First-principles data

r2SCAN meta-GGA gives Ca₂Au₃In (Fmmm) an interband imaginary permittivity ε″ at 0.5 eV of 50, an interband imaginary permittivity ε″ at 0.75 eV of 31, an interband imaginary permittivity ε″ at 1 eV of 19, an interband imaginary permittivity ε″ at 1.25 eV of 15, an interband imaginary permittivity ε″ at 1.5 eV of 19 and an interband imaginary permittivity ε″ at 2 eV of 9.1.
r2SCAN meta-GGA predicts that KTl2Zn2F7 (I4/mmm) has a V_zz at the K nucleus of 0.054 ×10²¹ V/m², an EFG asymmetry (K) of 0.00, a modulus of the potassium nuclear quadrupole coupling e²Qq/h of 0.079 MHz, a frequency of the uppermost K NQR line of 0.040 MHz, a V_zz at the Tl nucleus of 1.53 ×10²¹ V/m² and an EFG asymmetry (Tl) of 0.00.
r2SCAN meta-GGA predicts that La2Ir4ZnGa3 (P-4m2) has a PDOS(E_F) of lanthanum 5d orbitals per eV per atom of La of 0.43, a PDOS(E_F) of lanthanum 4f orbitals per eV per atom of La of 0.054, a PDOS(E_F) of iridium 5d orbitals per eV per atom of Ir of 0.34, a PDOS(E_F) of zinc 3d orbitals per eV per atom of Zn of 0.011, a PDOS(E_F) of gallium 4s orbitals per eV per atom of Ga of 0.058 and a PDOS(E_F) of gallium 4p orbitals per eV per atom of Ga of 0.32.
r2SCAN+rVV10 gives Cs₂NaCuCl₆ (Fm3̄m) an EFG asymmetry (Cu) of 0.00, a modulus of the copper nuclear quadrupole coupling e²Qq/h of 0.105 MHz, a frequency of the uppermost Cu NQR line of 0.053 MHz, a V_zz at the Cl nucleus of 18.4 ×10²¹ V/m², an EFG asymmetry (Cl) of 0.00 and a modulus of the chlorine nuclear quadrupole coupling e²Qq/h of 36.3 MHz.